crystal; symmetry; case; functional; result
trigonal Ba₃SrNb₂O₉; P3̄m1; substitutional chromium on the niobium site, substituted fraction x = 1/4; r2SCAN+rVV10; calculated E_LUMO − E_HOMO 0.510 eV
monoclinic Zr₇CN₆; C2/m; neutral nitrogen vacancy defect (site 1 of 3), 42-atom supercell; r²SCAN; "average outward displacement of the defect's nearest neighbors 0.069 Å; maximum host-atom displacement 0.076 Å"
orthorhombic RhAg₆Au₂; Immm; -; PET-OMat-S (machine-learned potential); ΔHf 0.0 eV per atom
hexagonal Hf₆CuAs₂; P6̄2m; (101̄0) slab, 19.0 Å thick layer; v2-sregTM; calculated energy band gap 0.0 eV
triclinic In₄Al₃P₄As₃; P1; neutral indium vacancy defect (site 1 of 4), relative to the pure elements, supercell of 28 atoms; r²SCAN; defect formation energy 4.3 eV
monoclinic Sc₆As₂Te₃Se; C2/m; -; r²SCAN; "lattice parameter a 17.62 Å; lattice parameter b 3.985 Å; unit-cell edge length c 8.100 Å"
tetragonal Ti₂Bi; I4/mmm; -; GGA-PBEsol; ΔHf -0.2 eV per atom
hexagonal Hf₄C₂AsSe; P6̄m2; (112̄0) slab, 6.8 Å thick layer; GGA-PBEsol; surface formation energy 2.4 J/m²